compound & symmetry & method & remark & ΔH$_{f}$ [eV atom⁻¹] \\
\hline
Na$_{2}$ZnSnS$_{4}$ & I-42m, no. 121 & DFT (LDA) & - & -0.86 \\
Nb4InC2P & P-6m2 & r²SCAN+SOC & doubtful: it includes the strain energy of another functional's geometry & -0.75 \\